Computed values

Q: What does r2SCAN+rVV10 give for the band of the O-H stretch of hydrogen-bonded OH bonded to Si (the lower in wavenumber of 2 such; one mode per cell) at the reacting site after the step O-H* + SiMe3(OMe) → O-SiMe2(OMe)* + CH4 on α-cristobalite SiO2(101) with 4.9 single silanols per nm² (1.6 nm² cell) (remark: the product may have lower forms)?
A: The bond length averaged over the stretching bonds is 0.980 Å, the longitudinal Cartesian force constant between the bonded atoms is 40.8 eV/Å² and the H-bond contact distance between H and O is 1.79 Å.